Computed values

a single Ru adatom at a close-packed step of fcc Co(100)
functional: RPBE
remark: the same calculation in r2SCAN+rVV10 missed its lab check on metal adatoms; one such structure, met by chance
Ead from the free atom, after surface incorporation or rearrangement: -5.040 eV

single W adatom on the Cu(100) surface alloy with 25 at.% Al in the outermost layer
functional: r2SCAN+rVV10
remark: this method missed its lab check on metal adatoms; functionals disagree on its spin; the added element's arrangement is assumed; one such structure, met by chance
Ead from the free atom, after surface incorporation or rearrangement: -4.943 eV

single Ru adatom at an Ag-decorated B step of Ru(0001) (triangular microfacet, Ag in every third edge site)
functional: PBEsol
remark: the same calculation in r2SCAN+rVV10 missed its lab check on metal adatoms; functionals disagree on its spin; the added element's arrangement is assumed; one such structure, met by chance
Ead from the free atom, after surface incorporation or rearrangement: -7.717 eV